First-principles data

## gas-phase dissociative electron attachment e⁻ + SnMe2(OMe) → SnMe2 + OCH3⁻
r2SCAN-D4//ωB97X-D3(BJ) results
remark: not checked against measurements
thermochemical onset at 0 K: 0.87 eV

## P21/c monoclinic phase of ZrO2 with La dopants at 12.5% of cation sites and charge-neutralizing O vacancies at 3.12% of sites, clamped to the polar phase's (001) plane at +2% biaxial strain, in its own lowest orientation, one quasi-random Zr28La4O62 cell
r2SCAN+rVV10 results
remark: not checked against measurements
shortest pseudocubic lattice parameter: 5.220 Å
intermediate-length cell edge in the pseudocubic setting: 5.243 Å
maximum pseudocubic lattice parameter: 5.380 Å

## amorphous In2O3, In atom (with a share of the trapped electrons; neighbours O at 2.10, 2.16, 2.25 and 2.43 Å; nearest metal In at 2.86 Å; 1.75 Å from the defect) at an O vacancy (charge 0; the missing O was bonded to 3 In; nearest metals In at 1.8 Å, In at 1.8 Å, In at 2.5 Å, In at 3.4 Å and In at 3.7 Å)
LAK ΔSCF on r2SCAN geometries results
remark: not checked against measurements; a learned potential made the glass
EB(In 3d) − ⟨EB(In 3d, defect-free film)⟩: 0.06 eV

## AlN(10-10) surface with each top-layer Al capped by one NH2 and each top-layer N by one H, cell's unreacted N-H bonds (5, held in place) around the step N-H* + MoO2Cl2 → N-MoO2Cl* + HCl, 0.9 nm² cell
PBEsol Born charges results
remark: not checked against measurements; the product may have lower forms; rough, from few k-points
summed IR stretch intensity (after the step, E ⊥ surface): 101 km/mol